DFT results

Calculations on a surface Pt atom (bonded to 9 Pt, and to N of the adsorbate; 0.1 Å above the adsorbate-free surface's top heavy atom; one of 2 alike) beside the adsorbed product of the step NH3 → NH2* + H* (NH3 dissociates at a bond to H) on clean (111) surface of platinum (areal coverage of 0.94 per square nanometer) with r2SCAN+rVV10 (remark: the program warned about the relaxation's electronic state; the product may have lower forms) yield a shortest bond length Pt-Pt of 2.75 Å, a longest bond length Pt-Pt of 2.90 Å and a bond length Pt-N (to the adsorbate) of 2.06 Å.